Task: estimate the r²SCAN+DMFT at 600 K result for vanadium monoxide (P6<sub>3</sub>/mmc) (double counting: following, kelvin: 600).
Answer: minimum of the magnetic-ion character at the VBM and at the CBM (DMFT, 0 if gapless or if the gap is set by a wide band) 93 %

Q: What does r²SCAN+U give for Na2CrTcO6 (P21/c)?
A: The mean atomic volume is 10.5 Å³ per atom.